HSE06+D3(BJ) run on C2H2N2S [Pnma], at 8 GPa finished: atomic volume = 10.0 Å³/atom
DFT-PBEsol run on Mn3FeCo2Ni6 [Pmm2], -1% biaxial strain in the (001) plane finished: largest Co–ligand distance in the first coordination shell = 2.485 angstrom, lattice strain perpendicular to the (001) planes = 0.546 %